Calculated properties

We ran r2SCAN meta-GGA on hexagonal Si2Ta (P6222, No. 180) (C40 crystal, shear plane (0001), shear direction [-12-10], cell otherwise free to relax) and found that its distance between the Si-Si neighbours that the load stretches most (at 22.8% shear strain) is 2.673 Å and its distance between the Si-Si neighbours that the load stretches most (at 24.5% shear strain) is 2.645 Å.